{"compound": "amorphous In-Ga-Zn-O (In:Ga:Zn = 4:1:1)", "system": "Zn atom (neighbours O at 1.94, 1.94, 2.02 and 2.13 Å; H at 1.73 Å; nearest metal Zn at 2.66 Å; 1.73 Å from the defect) at interstitial H (charge 0; as H on metal; nearest metals Zn at 1.7 Å, In at 2.7 Å, In at 2.7 Å, In at 2.8 Å and In at 3.0 Å)", "method": "LAK on r²SCAN geometries", "remark": "a learned potential made the glass; the isotropic part lacks core polarization; this form is never the stable one in HSE06", "isotropic ⁶⁷Zn hyperfine coupling [MHz]": -79.7, "principal ⁶⁷Zn hyperfine value (smallest in size) [MHz]": -64.9, "principal ⁶⁷Zn hyperfine value (middle in size) [MHz]": -75.8, "principal ⁶⁷Zn hyperfine value (largest in size) [MHz]": -98.4}
{"compound": "reaction Ti(N(CH3)2)2* → Ti(CH3NCH2)(N(CH3)2)* + H* on Al-terminated Al3Ti(110)", "method": "rev-vdW-DF2", "remark": "this method missed its lab check; the barrier may be too low, as DFT didn't follow the whole path", "activation barrier from the adsorbed reactant [eV]": 0.44}
{"compound": "amorphous Al2O3 with 7.2 OH per nm²", "system": "reaction OH* + AcOH → OAc* + H2O (AcOH = acetic acid), 1.11 nm² cell", "method": "ωB97M-V//r²SCAN+rVV10", "remark": "r2SCAN+rVV10 missed its lab check on barriers; includes a surface proton's move; one patch of a glass that a learned potential made; the slab has a lower form", "activation barrier (from the adsorbed state) [eV]": 0.56}
{"compound": "silicon nitride wet-etch step in which H2O cleaves the Si-N bond of the model cluster Si(OH)3-NH2 in aqueous solution", "system": "6 further explicit waters, in pure water, associative path", "method": "r²SCAN-D4/SMD//B3LYP-D4", "remark": "this method missed its lab check", "Gibbs energy of the product complex relative to the separated reactants (25 °C) [kJ/mol]": -50.1}